First-principles data

Compound  Space group  System  Functional  Remark  Result
Zr5Ge3  No. 193  Si-for-Ge substitution (Si_Ge), 1-in-12 replacement  HSE06  -  substitution energy -0.02 eV
stannite-type Cu2CoSnSe4  -  Hg-for-Cu substitution (Hg_Cu), 1-in-8 replacement  HSE06  doubtful  total spin magnetic moment of the cell 0.000 μ_B; largest on-site spin moment 2.497 μ_B
Ga3PAs2  C222  Sn substituting for Ga (next to 2 As and 2 P), 4.17% Sn  HSE06  -  theoretical maximum gap around the Fermi energy 1.522 eV; theoretical ε(lowest unoccupied) − ε(highest occupied) 0.000 eV
alpha-Ta5Si3  -  -  SOGGA  -  density of states N(E) averaged over approximately E_F ± 0.4 eV 0.379 states/eV per atom
Ge3SiC4  No. 8  Sn-for-C substitution (Sn_C) (site 3 of 3), 1-in-16 replacement  r2SCAN  -  substitution energy 2.74 eV
SrLa4Te5(1 0 0) surface  No. 139  thickness t = 9.1 Å  MACE-MPA-0 (machine-learned potential)  -  surface formation energy 0.64 J m-2
NbMoN  No. 156  -  r2SCAN  -  a 3.081 Å; c 4.729 Å
RbAgO2  No. 15  Se-for-O substitution (Se_O), 1-in-16 replacement  r2SCAN  -  substitution energy 1.03 eV